K2Pb2S3 (space group I213) was studied in HSE06, where its calculated lowest direct bandgap equals 2.32 eV. Cs2BeMn2Te4 (space group P42/mcm) was studied in a test of r2SCAN+rVV10's magnetic order (no splitting calculated), where its average altermagnetic spin splitting (HSE06) equals 0.000 eV. Tl5Nb2S4Cl9 (space group Immm) was studied in HSE06, where its calculated lowest direct bandgap equals 2.42 eV. CdTeF6 (space group R-3) was studied in r2SCAN, where its calculated electronic band gap equals 3.64 eV. γ-Ag2WO4 (space group Fd-3m) was studied in PBE, where its mass per unit volume equals 7.22 g/cc, its energy above the convex hull of competing phases equals 38 meV atom⁻¹ and its energy of cohesion equals 4.95 eV/atom. When Ag2WO4 (high-temperature, Pnn2) is measured, the density is 7.88 g/cm³. Co2Ga5Ge (space group C2/m) was studied in r2SCAN, where its center of gravity of the occupied Co d-projected DOS equals -2.54 eV. Within HSE06, CdZnTe2 (space group R3m) is found to have a calculated electronic band gap of 1.69 eV. Within r2SCAN, GeNCl (space group Pca21) is found to have an ε_elec from r2SCAN of 3.32. Within HSE06, Cd2Sb3Br (space group C2/c) is found to have a calculated lowest direct bandgap of 1.71 eV. Within r2SCAN, Na4Sr5Mn2Te9 (space group I4/mmm) is found to have a volume of 33.5 Å^3/atom. Within r2SCAN+U, RbMnCrF6 (space group F-43m) is found to have a magnetization M of 0.89 μB/atom. GeVCl4 (space group I212121) was studied in r2SCAN+U, where its mass per unit volume equals 2.79 g/cc.